First-principles data

DFT-r2SCAN gives CsAuSe2 in P4/mbm (at 1.5 GPa) a direction-averaged hole mass mh (harmonic mean) of 0.977 m₀. DFT-r2SCAN gives NaHg2GaS4 in I-42m a direction-averaged hole mass mh (harmonic mean) of 0.409 m₀.